Calculated properties

WHfO5 (Pm, No. 6), +4.5% (100) biaxial strain / PBE (remark: doubtful) / density of states within about 0.2 eV of the Fermi energy: 0.120 states/eV per atom
SbPS4 (P3m1) / LDA / density of states within about 0.2 eV of the Fermi energy: 0.491 states/eV per atom
TiZrHfSe6 (P3m1, No. 156) / r²SCAN (remark: doubtful) / density of states within about 0.2 eV of the Fermi energy: 0.380 states/eV per atom
Al2RhRu (Fm-3m, No. 225) / WC / density of states within about 0.2 eV of the Fermi energy: 0.287 states/eV per atom / average Fermi velocity: 8.078 10⁵ m/s